rVV10 gives monoclinic Zr4Se3S5 (Cm) a Zr-site bond length averaged over the 6 nearest neighbours of 2.639 angstrom. HSE06 predicts that monoclinic Sr2TiZrO6 (C2/m) has a Zr-site bond length averaged over the 6 nearest neighbours of 2.079 angstrom. PBEsol predicts that trigonal ZrTaN2 (P-3m1) (remark: doubtful) has a Zr-site bond length averaged over the 6 nearest neighbours of 2.331 angstrom. r²SCAN+D3(BJ) gives monoclinic Zr2PtS4Se2 (C2/m) a Zr-site bond length averaged over the 6 nearest neighbours of 2.580 angstrom. r²SCAN+D3(BJ) gives Zr2TiSe4S2 (C2/m) a Zr-site bond length averaged over the 6 nearest neighbours of 2.636 angstrom. r2SCAN gives monoclinic Cu2NiZrO4 (P2/m) a Zr-site bond length averaged over the 6 nearest neighbours of 2.102 angstrom. r2SCAN predicts that monoclinic Sr2ZrSnO6 (C2/m) has a Zr-site bond length averaged over the 6 nearest neighbours of 2.086 angstrom.